DFT results

When a Si vacancy with added 3 H near the interface of SiO2 on Si(001) (model 3) (3.4 Å into the Si from interface 1) is calculated with HSE06 hybrid DFT (remark: one site in one model; a nearby site is lower; a lower state of another sort isn't counted; includes a wider rearrangement of the stack; not checked against measurements), the E<sub>bind</sub>(3 H) referenced to free atoms, positive for binding, q = 0 for both initial and final states is 8.68 eV, the binding energy (positive if bound) relative to 3 free H atoms (Fermi level at the VBM of Si) is 8.73 eV and the binding energy (positive if bound) relative to 3 free H atoms (Fermi level at mid-gap of Si) is 8.68 eV. When a Ga vacancy with added 3 H near the interface of amorphous HfO<sub>2</sub> on amorphous InGa<sub>3</sub>Zn<sub>2</sub>O<sub>8</sub> (3.0 Å into the amorphous InGa3Zn2O8 from interface 1) is calculated with HISS (remark: one site in one model; the defect moves or rebonds away from this site; includes a wider rearrangement of the stack; not checked against measurements), the E<sub>bind</sub>(3 H) referenced to free atoms, positive for binding, q = +3 for both initial and final states is 15.32 eV and the energy required to remove 3 H as free atoms, with E<sub>F</sub> at the VBM of amorphous InGa<sub>3</sub>Zn<sub>2</sub>O<sub>8</sub> is 15.32 eV.